First-principles data

r2SCAN meta-GGA predicts that tetragonal Na4SiS4 in P-421c, No. 114 has a dNN(Si–S) of 2.14 Å and a dNN(Na–S) of 2.77 Å.